First-principles data

## Ca0.65Sr0.35MoO4 (I41/a), random alloy
r²SCAN results
formation energy from the elements: -2.75 eV/atom

## c-boron nitride, S–Mg complex (S_N–Mg_B)
HSE06 results
(+/0) defect level above the top of the valence band: 0.29 eV
(+/0) defect level below the bottom of the conduction band: 5.50 eV